Simulation summary

With r2SCAN+rVV10, we obtain for an F atom (bonded to Si; one of 2 alike) of intact adsorbed SiF4 on clean C54-TiSi2(001) (coverage 0.64 per nm²) (remark: the thin slab distorts; the surface is metastable, as it has a lower form; a bond of the surface opens) a length of the F–Si bond of 1.58 Å and a height relative to the topmost heavy atom of the surface before adsorption of 3.3 Å.
With PBEsol at r2SCAN's lattice, we obtain for an In substitutional next to an interstitial F atom in diamond cubic Si [Fd-3m] (charge 0, C1 but nearly Cs symmetry) a F–Si bond length at the defect (64-site supercell, single k-point) of 1.677 Å.
Calculations on substitutional F on the C site next to a C vacancy defect in 4H-SiC (4H polytype, charge -1, C1 symmetry) with RPBE at r2SCAN's lattice yield a F-Si bond distance at the defect site of 1.639 Å.
Calculations on an F atom (bonded to Si of the surface) of reacted SiMe3F (split into C3H9Si (on Si) and F (on Si)) on bare NiSi(010), in the setting Pnma, whose b is the shortest axis (coverage 0.89 per nm²) with r2SCAN+rVV10 (remark: the thin slab distorts; the surface is metastable, as it has a lower form; other products may be lower) yield a r(F_ads–Si_surf) of 1.62 Å and a height relative to the topmost heavy atom of the surface before adsorption of 1.5 Å.
With r2SCAN+rVV10, we obtain for an F atom (bonded to Si of the surface) of reacted ClF3 (split into ClF (with no bond to the surface), CH3F (with CH3 from the slab, with no bond to the surface) and F (on Si)) on amorphous SiO2 with a surface Si-CH3 density of 4.1 nm⁻² (coverage 0.69 per nm²) (remark: one small patch, and a learned potential made the glass; other products may be lower) a r(F_ads–Si_surf) of 1.58 Å and a height relative to the topmost heavy atom of the surface before adsorption of 0.1 Å.
Calculations on F on O's site next to Ti on Hf's site in HfSiO4 [I41/amd] (charge +1, Cs symmetry) with HSE06 at r2SCAN's lattice yield a F-Si bond distance at the defect site of 1.648 Å.